Computed values

With r2SCAN ΔSCF on r2SCAN+rVV10 geometries, we obtain for a surface Hf atom (bonded to 6 O, and to N of the adsorbate; 1.4 Å below the adsorbate-free surface's top heavy atom; one of 2 alike) beside intact adsorbed N2H4 on bare monoclinic-phase HfO2 (-111) substrate (θ = 0.76 nm⁻²) (remark: its lab check passed, but had no case like this; less sure for a transition metal in a compound) a Hf 4f7/2 CLS relative to the substrate component of 0.09 eV, a ΔBE_initial(Hf 4f7/2) vs. substrate peak of 0.01 eV and a Hf 4f7/2 XPS shift due to final-state effects, measured from the substrate's own peak of 0.08 eV.